G0W0 from r2SCAN (with r2SCAN's spin-orbit coupling added) predicts that orthorhombic calcium metastannate has a calculated lowest direct G₀W₀ quasiparticle gap including SOC of 4.89 eV and a calculated E_g,dir − E_g (G0W0+SOC) of 0.11 eV.
G0W0 from r2SCAN (with r2SCAN's spin-orbit coupling added) predicts that triclinic Ca₃MgHf₃ZrO₁₂ in P1, No. 1 has a calculated lowest direct G₀W₀ quasiparticle gap including SOC of 6.63 eV and a calculated E_g,dir − E_g (G0W0+SOC) of 0.00 eV.
G0W0 from r2SCAN gives NaSi2N3 in P31 a calculated lowest direct G₀W₀ quasiparticle gap including SOC of 6.39 eV and a calculated E_g,dir − E_g (G0W0+SOC) of 0.00 eV.
G0W0 from r2SCAN (with r2SCAN's spin-orbit coupling added) gives tetragonal BeGa₅SiBAs₈ in P4̄2m, No. 111 a calculated lowest direct G₀W₀ quasiparticle gap including SOC of 1.67 eV and a calculated E_g,dir − E_g (G0W0+SOC) of 0.42 eV.